Simulation summary

Q: What does Boltzmann equation in r2SCAN+rVV10 give for Al2BiSb [I-42d]?
A: The wave-like tunneling fraction of the lattice thermal conductivity at 300 K from the Boltzmann transport equation with r2SCAN is 0.50 %, the r2SCAN Boltzmann-transport lattice thermal conductivity anisotropy (highest/lowest direction) at 300 K is 1.13, the smallest principal value of the lattice thermal conductivity tensor at 300 K from the Boltzmann transport equation with r²SCAN is 16.86 W/m·K, the mean relative phonon linewidth at 300 K (BTE, r2SCAN) is 0.27 % and the direction-averaged lattice thermal conductivity κ$_L$ at 300 K from dispersion-corrected r2SCAN is 18.3 W/m·K.